Computed values

Crystal  Case  Theory  Remark  Polarization switching barrier [meV per formula unit]
Sc-doped wurtzite GaN with Sc on 50% of cation sites  (0001) layer under equibiaxial strain of +2%, one Ga₂₄Sc₂₄N₄₈ special quasi-random cell, domain-wall-free polarity inversion through the h-BN-like layered structure  HSE06 on r2SCAN+rVV10 geometries  not checked against measurements  98.0